DFT results

| crystal | system | functional | remark | result |
|---|---|---|---|---|
| amorphous Si3N4 with surface densities of 4.3 NH2 and 4.3 NH per nm² | reaction [C8H17O3P]H* + HfCp(NMe2)3 → [C8H17O3P]Hf(C5H5)(NMe2)2* + HNMe2 (HfCp(NMe2)3 = (cyclopentadienyl)tris(dimethylamido)hafnium) at a full inhibitor layer of octylphosphonic acid (bound by OctPO3H2 + NH2* → PC8H18O3* + NH3; 4.3 per nm²), 1.16 nm² supercell, gas pressure 10 Pa | transition-state theory on HSE06-D3(BJ)//r²SCAN+rVV10 | not checked against measurements; from a constrained structure, not a true saddle; its edge-sharing tetrahedra may be unusually reactive; one patch of a glass that a learned potential made; the slab has a lower form; with estimated vibrations | Arrhenius activation energy of the reaction from the adsorbed state (250 °C) 5.77 eV; log10 of the rate constant of the reaction from the adsorbed state in s⁻¹ (250 °C) -44.6; log10 of the reaction probability per collision (250 °C) -58.8 |
| amorphous WO3 with 4.1 OH per nm² (a model of tungsten's native oxide), carrying the product of O-H* + Ru(C6H6)(chd) → O-Ru(C6H6)(chd·H)* | H2 adsorbed, lateral cell area: 1.46 nm² | HSE06-D3(BJ)//r²SCAN+rVV10 | not checked against measurements; one patch of a glass that a learned potential made | molecular adsorption energy (negative if bound) -0.11 eV |
| bare Cu(111) | H2O adsorbed on a full inhibitor layer of octylphosphonic acid (bound by OctPO3H2 → PC8H18O3* + ½ H2; 5.4 per nm²), 1.48 nm² cell, gas at 10 Pa | transition-state theory on r²SCAN+rVV10 | this method missed its lab check on layers' densities and losses; includes a rearrangement of the surface | log10 of the equilibrium fractional coverage by the intact molecule, ignoring reactions (250 °C) -10.7 |
| amorphous Al2O3 bearing 7.2 fluorine atoms per square nanometer | reaction [C6H6N]H* + Ru(EtCp)2 → [C6H6N]Ru(EtCp)* + EtCpH (Ru(EtCp)2 = bis(ethylcyclopentadienyl)ruthenium) at a full inhibitor layer of aniline (bound by aniline → aniline*; 0.9 per nm²), 1.11 nm² supercell, gas pressure 10 Pa | transition-state theory on optB88-vdW//r²SCAN+rVV10 | not checked against measurements; one patch of a glass that a learned potential made; the separated products may be too high; the slab has a lower form; with estimated vibrations | Arrhenius activation energy of desorption of the gaseous product (250 °C) 1.14 eV; log10 of the rate constant of desorption of the gaseous product in s⁻¹ (250 °C) 7.1 |